Calculated properties

Crystal & Case & Method & Remark & Peak cross-section of the O K-edge absorption (1st of 2 peaks) [Mb] & Peak cross-section of the O K-edge absorption (2nd of 2 peaks) [Mb] \\
\hline
low-density amorphous InGaZnO4 (4.75 g/cm³) & O atom (neighbours Zn at 1.85 Å (which has 3 O), Zn at 1.91 Å (4 O), In at 2.08 Å (6 O)), quenched, defect-free, sample ID 2, 1 eV broadening applied, energy calibrant: measured ZnO peak & LAK with a full core hole on r2SCAN geometries & not checked against measurements; a learned potential made the glass & 0.82 & 0.57 \\